{"formula": "SiO₂ (amorphous, Si-CH₃ coverage 4.1 nm⁻²)", "case": "C atom (in C7H6O; bonded to H, O and C, and to C of the surface) of reacted benzaldehyde (turned into C8H9O (with CH3 from the slab, on Si)), adsorbate coverage of 0.69 per nm²", "xc": "PBEsol ΔSCF on r2SCAN+rVV10 geometries", "remark": "not checked against measurements; one small patch, and a learned potential made the glass; other products may be lower", "core-level C 1s binding-energy shift (relative to C bonded to H, O and C in gaseous benzaldehyde) [eV]": -1.84}
{"formula": "bare Ru(0001)", "case": "C atom (in C3H7Cl2Si; bonded to 2 H and 2 C) of reacted Si(nPr)Cl3 (split into C3H7Cl2Si (on Ru) and Cl (on Ru)), coverage 0.99 per nm²", "xc": "RPBE ΔSCF on r2SCAN+rVV10 geometries", "remark": "not checked against measurements; other products may be lower", "core-level C 1s binding-energy shift (relative to C bonded to 2 H and 2 C in gaseous Si(nPr)Cl3, after adding the adsorbate-free surface's work function) [eV]": -1.52}
{"formula": "bare monoclinic-phase HfO₂ (1̄11) substrate", "case": "C atom (bonded to 2 H, C and Ga; C-C 1.53 Å, C-Ga 1.98 Å) of intact adsorbed GaEt3, adsorbate coverage of 0.76 per nm²", "xc": "PBEsol ΔSCF on r2SCAN+rVV10 geometries", "remark": "not checked against measurements", "core-level C 1s binding-energy shift (relative to C bonded to 2 H, C and Ga in gaseous GaEt3) [eV]": -1.15}